{"compound": "fourth intermediate in the aqueous cleavage of the Si-N bond of Si(NHSiH3)F2-NHSiH3 (a cluster model of silicon nitride) by HF2⁻ with NH4⁺", "system": "3 further explicit waters, etchant at 1 mol/L, its parts already together, associative path; at this point: adduct", "method": "ωB97M-V/SMD//B3LYP-D4", "bond order (Wiberg) of the Si–N linkage to the departing fragment": 0.40, "charge of the central Si in Knizia's intrinsic atomic orbital scheme [e]": 1.91, "IAO partial charge of the leaving nitrogen atom [e]": -0.93}
{"compound": "amorphous InZnO_x (In/Zn = 5/1)", "system": "In atom (bonded to 6 O; 3.86 Å from the defect) at interstitial H (charge -1; as a hydroxyl; nearest metals Zn at 2.5 Å, Zn at 2.6 Å, In at 2.7 Å, In at 2.7 Å and In at 2.8 Å)", "method": "DFT (r2SCAN)", "remark": "not checked against measurements; a learned potential made the glass; it may ionize in a larger cell; metals trap two of the electrons, and in HSE06 such forms are almost never as stable as charge +1; without the cell's charged background, about 0.2 eV higher per unit of positive charge; with the core hole its sign may differ", "In 1s BE shift (initial state only) vs. mean In BE of the defect-free film [eV]": 0.00, "In 1s binding energy shift in the initial-state approximation, relative to the same atom without the defect [eV]": 0.10}
{"compound": "Ge4SeS3", "space_group": "P-1", "system": "Ta on Ge's site, an ordered alloy, on the 2i site with 3 S neighbours at a mean 2.44 Å, with the pure elements as reservoirs", "method": "hybrid DFT (HSE06)", "remark": "a hybrid suits this metal reservoir poorly; not checked against measurements", "E_f(q = -1, EF = E_VBM) [eV]": 1.59, "E_f(q = -2, EF = E_VBM) [eV]": 3.10}
{"compound": "rutile TiO2", "space_group": "P42/mnm, tetragonal", "system": "Mg-Mg pair (Mg_Ti–Mg_Ti), charge -1, spin 1/2, about C1 symmetry, nucleus: Mg with 6 O at 1.90 to 2.07 Å, part of the defect, 2.07 Å from the atom with the most spin", "method": "PBEsol on HSE06 geometries", "remark": "this charge is never the stable one; the sign means little, as η is near 1", "²⁵Mg quadrupolar coupling constant CQ [MHz]": 3.72}
{"compound": "reaction HI* → H* + I* on Al-terminated γ-TiAl(110) precovered with 7.3 I per nm²", "system": "1.37 nm² surface supercell", "method": "rev-vdW-DF2", "remark": "this method missed its lab check on clean surfaces' barriers; the layer has a lower arrangement that the search missed; the surface itself rearranges; counts from the reactant's rearranged layer; the search may have missed a lower arrangement of the layer; may include a further rebuilding of the surface", "transition-state energy referenced to the vapor-phase reactant [eV]": 0.14}
{"compound": "Si nitride Si-N scission by H3PO4 (Si(NH2)2(OH)-NHSiH3 cluster, aqueous phase)", "system": "plus 4 explicit H2O, etchant conc. 1 M, proceeding associatively", "method": "ωB97M-V/C-PCM//B3LYP-D4", "remark": "this method missed its lab check", "relative Gibbs energy of the pre-reactive complex (25 °C, separated reactants as zero) [kJ/mol]": 6.9, "Gibbs free energy at 25 °C of adduct intermediate Int1 referenced to the infinitely separated reactants [kJ/mol]": -33.3, "Gibbs energy ΔG at 25 °C of transition state 2 (3 hydrogen transfers) referenced to infinitely separated reactants [kJ/mol]": -5.3, "second-intermediate free energy referenced to the free reactants (adduct, 25 °C) [kJ/mol]": -52.6, "free energy of the Si–O bond-forming transition state TS3 relative to the isolated reactants at 25 °C [kJ/mol]": -18.4, "Gibbs free energy change for forming the third intermediate (adduct) from the isolated reactants at 25 °C [kJ/mol]": -19.0}
{"compound": "monoclinic HfO2", "space_group": "P21/c", "system": "Al on Hf's site next to Nb on Hf's site, charge -1, spin 1/2, about C1 symmetry, nucleus: Nb with 7 O at 2.02 to 2.25 Å, part of the defect and with the most spin", "method": "PBEsol on HSE06 geometries", "Voronoi spin population of the atom [electrons]": 0.665}
{"compound": "RhAl", "space_group": "Pm-3m, cubic", "system": "La replacing Rh (La_Rh), rich limits from the elemental reference phases or the onset of spontaneous vacancy formation, neglecting secondary compound phases", "method": "DFT (r2SCAN)", "remark": "not checked against measurements; may not be converged with the cell's size", "dissolution energy of La from bulk La (Rh-rich) [eV]": 6.28, "dissolution energy of La from bulk La (Al-rich) [eV]": 4.50}